Calculated properties

One impact of a neutral 50 eV Ar atom on GaN(0001), with three Cl for every four top Ga atoms (incident along the normal, on a line that passes 1.42 Å from Cl 1.8 Å above the top and 0.16 Å from Ga 0.1 Å below the top, slab at 0 K) was studied in PBEsol molecular dynamics (remark: not checked against measurements; one trajectory, not a mean), where its number of the slab's bonds left broken between the atoms that remain, after relaxing equals 6 and its number of bonds formed in the slab between the remaining atoms after relaxation equals 4.

Within r2SCAN molecular dynamics, one impact of a neutral 25 eV Ar atom on rearranged form of amorphous Al2O3 with F (incident along the normal, aimed at a point 0.1 Å from the highest atom, which is F, on a line that passes 0.07 Å from F 1.3 Å above the top and 0.98 Å from Al at the top, slab at 0 K) (remark: not checked against measurements; one trajectory, not a mean; a learned potential made the glass) is found to have a number of the slab's bonds left broken between the atoms that remain, after relaxing of 2 and a number of bonds formed in the slab between the remaining atoms after relaxation of 3.

Within r2SCAN molecular dynamics, one impact of a neutral 25 eV Kr atom on bare Ru(0001) (incident along the normal, on a line that passes 0.77 Å from Ru at the top and 1.30 Å from Ru 2.0 Å below the top, slab at 0 K) (remark: not checked against measurements; one trajectory, not a mean) is found to have a number of target bonds broken and not re-formed of 0.00.

Within r2SCAN molecular dynamics, one impact of a neutral 5 eV H atom on one-layer-thick 2D WSe2 (incident along the normal, aimed at a point 0.1 Å from the highest W atom, on a line that passes 1.84 Å from Se at the top and 1.87 Å from Se at the top, slab at 0 K) (remark: not checked against measurements; one trajectory, not a mean) is found to have a number of target bonds broken and not re-formed of 0.00.

Within r2SCAN molecular dynamics, one impact of a neutral 5 eV F atom on bare TiN(100) (incident along the normal, aimed at a point 0.1 Å from the highest Ti atom, on a line that passes 0.10 Å from Ti 0.2 Å below the top and 0.10 Å from N 2.2 Å below the top, slab at 0 K) (remark: not checked against measurements; one trajectory, not a mean) is found to have a number of target bonds broken and not re-formed of 0.00.

Within r2SCAN molecular dynamics, one impact of a neutral 75 eV Ar atom on pristine Mo(110) (incident along the normal, on a line that passes 0.87 Å from Mo at the top and 0.84 Å from Mo 2.1 Å below the top, slab at 0 K) (remark: not checked against measurements; not converged with the k-mesh; one trajectory, not a mean) is found to have a number of the slab's bonds left broken between the atoms that remain, after relaxing of 33 and a number of bonds formed in the slab between the remaining atoms after relaxation of 16.

One impact of a neutral 5 eV O atom on β-Si3N4(0001), bare and reconstructed (incident along the normal, on a line that passes 1.78 Å from N 0.8 Å below the top and 0.46 Å from Si 1.9 Å below the top, slab at 0 K) was studied in r2SCAN molecular dynamics (remark: not checked against measurements; one trajectory, not a mean), where its number of the slab's bonds left broken between the atoms that remain, after relaxing equals 1 and its number of bonds formed in the slab between the remaining atoms after relaxation equals 0.00.

One impact of a neutral 50 eV Ar atom on bare W(110) (incident along the normal, on a line that passes 1.57 Å from W at the top and 1.69 Å from W at the top, slab at 0 K) was studied in PBEsol molecular dynamics (remark: not checked against measurements; one trajectory, not a mean), where its number of target bonds broken and not re-formed equals 0.00.

Within r2SCAN molecular dynamics, one impact of a neutral 50 eV Ar atom on H-passivated 2×1 Si(100) surface with each dimer atom capped by a single H (incident at 75° from the normal, on a line that passes 1.98 Å from H 1.4 Å above the top and 1.01 Å from H 1.4 Å above the top, slab at 0 K) (remark: not checked against measurements; a longer run might end differently; one trajectory, not a mean) is found to have a number of the slab's bonds left broken between the atoms that remain, after relaxing of 2 and a number of bonds formed in the slab between the remaining atoms after relaxation of 1.